Simulation summary

Formula, Space group, Case, Method, Remark, Result
ReO3-type ScF₃, -, -, PBE, doubtful, hole effective mass (harmonic mean over directions) 3.462 m0
RbLaS₂, "R3̄m, No. 166", +0.8% uniaxial strain along [0001], PBEsol, -, "hole effective mass (harmonic mean over directions) 0.753 m0; total energy per atom referenced to zero strain 0.268 meV atom⁻¹; σ (uniaxial, tension positive) 0.402 GPa"
CaCdAsI, "Pmm2, No. 25", at 1 GPa, PBE, doubtful, hole effective mass (harmonic mean over directions) 1.846 m0
ordered Hf₀.₇₅Zr₀.₂₅O₂, "P1, No. 1", -, mBJ, doubtful: the differences between the cells may be largely numerical noise or rounding, hole effective mass (harmonic mean over directions) 2.683 m0
LiOH, "P4/nmm, No. 129", -1% biaxial strain in the (001) plane, LDA, -, hole effective mass (harmonic mean over directions) 1.645 m0; total energy per atom referenced to zero strain 0.466 meV atom⁻¹; avg. in-plane stress (+ = tension) -0.891 GPa
InGa3N4, P3m1, on the lattice of InAl3N4, PBE, -, hole effective mass (harmonic mean over directions) 0.464 m0
Ba₃In₂O₆, "I4/mmm, No. 139", -, PBE, -, hole effective mass (harmonic mean over directions) 1.039 m0
Sr₂Cl₂BrI, "R3m, No. 160", -, PBE, -, hole effective mass (harmonic mean over directions) 1.562 m0
ordered Ge₀.₂₅Si₀.₇₅O₂, "C2, No. 5", -, PBE+D3(BJ), -, hole effective mass (harmonic mean over directions) 2.485 m0
Al2S3, R-3c, -, LDA, -, hole effective mass (harmonic mean over directions) 0.682 m0
KYTi2O6, Amm2, -, PBE, -, hole effective mass (harmonic mean over directions) 1.415 m0
BN, "Fmm2, No. 42", +2.4% uniaxial strain along [100], LDA (VWN), -, hole effective mass (harmonic mean over directions) 0.929 m0
SnSeS, "P3m1, No. 156", -, PBE+D3(BJ), -, hole effective mass (harmonic mean over directions) 0.762 m0
MgBi2TiS6, R3, -, AM05, -, hole effective mass (harmonic mean over directions) 0.665 m0
ordered Ge₀.₂₅Sn₀.₇₅O, "Cm, No. 8", at 2 GPa, PBEsol, -, hole effective mass (harmonic mean over directions) 0.984 m0
SiGeP2O, P21, +0.5% biaxial strain in the (010) plane, PBEsol, -, hole effective mass (harmonic mean over directions) 0.679 m0; total energy per atom referenced to zero strain 0.243 meV atom⁻¹; avg. in-plane stress (+ = tension) 0.552 GPa